Computed values

We ran Boltzmann transport at a constant relaxation time (r2SCAN's bands fitted to HSE06's, with spin-orbit coupling) on Ga2GeTe (space group I-42d) (temperature: 900, bands: hse06, doping: 19) and found that its thermopower at 900 K for 10¹⁹ cm⁻³ hole doping within the constant scattering time approximation is 397 μV K⁻¹, its transport effective mass at a hole density of 10¹⁹ cm⁻³ and 900 K is 0.44 m_0, its p-type complexity factor Nv*K* at 900 K and p = 10¹⁹ cm⁻³ is 2.1, its p-type power factor maximised over carrier concentration at 900 K for a 10 fs scattering time is 44.4 μW/(cm K²), its doping-optimized p-type power factor along the most favorable axis at 900 K for a 10 fs scattering time is 46.4 μW/(cm K²) and its ratio of the maximum p-type power factor along the best axis to the worst-axis power factor at the same carrier concentration and 900 K is 1.1. We ran Boltzmann transport at a constant relaxation time (r2SCAN's bands fitted to HSE06's, with spin-orbit coupling) on Cs2P2S6 (space group Immm) (temperature: 900, bands: hse06, doping: 19) and found that its thermopower at 900 K for 10¹⁹ cm⁻³ hole doping within the constant scattering time approximation is 548 μV K⁻¹, its transport effective mass at a hole density of 10¹⁹ cm⁻³ and 900 K is 2.59 m_0, its p-type complexity factor Nv*K* at 900 K and p = 10¹⁹ cm⁻³ is 0.9, its p-type power factor maximised over carrier concentration at 900 K for a 10 fs scattering time is 23.3 μW/(cm K²), its doping-optimized p-type power factor along the most favorable axis at 900 K for a 10 fs scattering time is 52.9 μW/(cm K²) and its ratio of the maximum p-type power factor along the best axis to the worst-axis power factor at the same carrier concentration and 900 K is 13.6. When Hg2WO4 (space group C2/c) (temperature: 900, bands: hse06, doping: 19) is calculated with Boltzmann transport at a constant relaxation time (r2SCAN's bands fitted to HSE06's, with spin-orbit coupling), the thermopower at 900 K for 10¹⁹ cm⁻³ hole doping within the constant scattering time approximation is 507 μV K⁻¹, the transport effective mass at a hole density of 10¹⁹ cm⁻³ and 900 K is 1.20 m_0, the p-type complexity factor Nv*K* at 900 K and p = 10¹⁹ cm⁻³ is 1.7, the p-type power factor maximised over carrier concentration at 900 K for a 10 fs scattering time is 35.6 μW/(cm K²), the doping-optimized p-type power factor along the most favorable axis at 900 K for a 10 fs scattering time is 65.3 μW/(cm K²) and the ratio of the maximum p-type power factor along the best axis to the worst-axis power factor at the same carrier concentration and 900 K is 3.4. We ran Boltzmann transport at a constant relaxation time (r2SCAN's bands fitted to HSE06's, with spin-orbit coupling) on BiSb3Te6 (space group R3m) (temperature: 900, bands: hse06, doping: 19) and found that its thermopower at 900 K for 10¹⁹ cm⁻³ hole doping within the constant scattering time approximation is 83 μV K⁻¹, its transport effective mass at a hole density of 10¹⁹ cm⁻³ and 900 K is 0.34 m_0, its p-type complexity factor Nv*K* at 900 K and p = 10¹⁹ cm⁻³ is 3.3, its p-type power factor maximised over carrier concentration at 900 K for a 10 fs scattering time is 29.5 μW/(cm K²), its doping-optimized p-type power factor along the most favorable axis at 900 K for a 10 fs scattering time is 34.4 μW/(cm K²) and its ratio of the maximum p-type power factor along the best axis to the worst-axis power factor at the same carrier concentration and 900 K is 1.7. We ran Boltzmann transport at a constant relaxation time (r2SCAN's bands fitted to HSE06's, with spin-orbit coupling) on BaCu2GeS4 (space group P3_121) (temperature: 900, bands: hse06, doping: 19) and found that its thermopower at 900 K for 10¹⁹ cm⁻³ hole doping within the constant scattering time approximation is 485 μV K⁻¹, its transport effective mass at a hole density of 10¹⁹ cm⁻³ and 900 K is 1.97 m_0, its p-type complexity factor Nv*K* at 900 K and p = 10¹⁹ cm⁻³ is 0.6, its p-type power factor maximised over carrier concentration at 900 K for a 10 fs scattering time is 16.4 μW/(cm K²), its doping-optimized p-type power factor along the most favorable axis at 900 K for a 10 fs scattering time is 18.1 μW/(cm K²) and its ratio of the maximum p-type power factor along the best axis to the worst-axis power factor at the same carrier concentration and 900 K is 1.4.